{"formula": "CaHoCuSe3", "sg": "Cmcm", "xc": "DFT (r2SCAN)", "remark": "4f levels left out", "energy above the convex hull [meV per atom]": 0.0, "mass per unit volume [g/cm^3]": 6.08}
{"formula": "Sc8SbTe3", "sg": "Pm, No. 6", "xc": "DFT (r2SCAN)", "C46 [GPa]": 0.1}
{"formula": "AmTaN3", "sg": "Pnma, No. 62", "xc": "DFT (r2SCAN)", "electronic density of states N(E_F) with SO coupling [per eV per atom]": 0.49}
{"formula": "LaNi4Sn6", "sg": "Fmm2", "xc": "DFT (r2SCAN)", "V/N [Å^3/atom]": 19.9}
{"formula": "Li4Ni3Mn(PO4)4", "sg": "Pm, No. 6", "xc": "r2SCAN+U shifted to the HSE06 gap", "refractive index n_b at 589 nm": 1.71, "principal refractive index at 589 nm (axis inclined 35° to c)": 1.72, "refractive index at 589 nm for light polarized at 35° to a": 1.73}
{"formula": "Zr4SnN3", "sg": "P63/mmc, No. 194", "xc": "DFT (r2SCAN)", "DOS(E_F) [per eV per atom]": 0.36}
{"formula": "CsTl2GaF6", "sg": "R-3m, No. 166", "xc": "DFT (r2SCAN)", "distance between the nearest gallium and fluorine atoms [Å]": 1.90, "distance between the nearest thallium and fluorine atoms [Å]": 2.70, "distance between the nearest cesium and fluorine atoms [Å]": 2.97}
{"formula": "Zr4RhAg", "sg": "P4/mmm, No. 123", "xc": "DFT (r2SCAN)", "plasma frequency [eV]": 3.57, "root-mean-square Fermi velocity [×10⁵ m/s]": 4.01, "electrical resistivity times electron MFP [×10⁻¹⁶ Ω m²]": 16.8, "ħω_p,min [eV]": 2.59, "largest intraband plasma frequency [eV]": 3.97, "ρλ along the most favorable axis [×10⁻¹⁶ Ω m²]": 13.5}
{"formula": "Ag8Zn3In2", "sg": "P2/m, No. 10", "xc": "DFT (r2SCAN)", "E_f [eV per atom]": 0.02}
{"formula": "Am4OBr6", "sg": "P63mc", "xc": "r2SCAN+rVV10 shifted to the HSE06 gap", "long-wavelength refractive index": 2.25, "clamped-ion dielectric permittivity ε(∞)": 5.06, "n at 589 nm": 2.53, "Δn (long-wavelength limit)": 0.047, "birefringence at 589 nm": 0.116, "direct absorption onset at α = 1 μm⁻¹ [eV]": 2.31}
{"formula": "Mg2IrCu", "sg": "P4/mmm, No. 123", "xc": "DFT (r2SCAN)", "V/N [Å^3/atom]": 14.9}
{"formula": "AgNpBr6", "sg": "C2/m", "xc": "r2SCAN+rVV10", "⟨V_Bader⟩(Ag) [Å^3]": 18.3, "⟨V_Bader⟩(Np) [Å^3]": 19.1, "⟨V_Bader⟩(Br) [Å^3]": 35.6}
{"formula": "Ti4Cu3Ga2", "sg": "C2/m, No. 12", "xc": "DFT (r2SCAN)", "average QTAIM charge of Ti [e]": 1.07, "average QTAIM charge of Cu [e]": -0.87, "average QTAIM charge of Ga [e]": -0.84}
{"formula": "potassium yttrium sulfate (KY(SO4)2)", "sg": "P-3, No. 147", "xc": "DFT (r2SCAN)", "O 2p electron count per atom (filled states)": 4.9, "normalized first moment of the occupied O 2p projected density of states about the VBM [eV]": -2.56}
{"formula": "Ag2MgF4", "sg": "Cmmm, No. 65", "xc": "r2SCAN with spin–orbit coupling", "spin splitting of the valence band [meV]": 0.00, "valence-band spin-splitting coefficient α [eV Å]": 0.00, "energy separation of the spin-split conduction bands [meV]": 0.00, "spin-splitting parameter α of the conduction band [eV Å]": 0.00}
{"formula": "trinickel silicide (Ni3Si)", "sg": "Pmmn, No. 59", "xc": "DFT (r2SCAN)", "B_0 [GPa]": 240}